Simulation summary

ZrVSb in I4/mmm by WC -> DOS near EF (about ±0.2 eV) 0.641 states/eV per atom
FeCuSb2O6 in R3 by PBEsol -> DOS near EF (about ±0.2 eV) 0.210 states/eV per atom, spin polarization near EF -5.39 %, largest on-site spin moment 3.831 μB
ScAgSi in P-62m by PBEsol -> DOS near EF (about ±0.2 eV) 0.206 states/eV per atom
PtRh3Al4 in Im-3m, with the lattice vectors of PtNi3Al4 by LAK -> DOS near EF (about ±0.2 eV) 0.448 states/eV per atom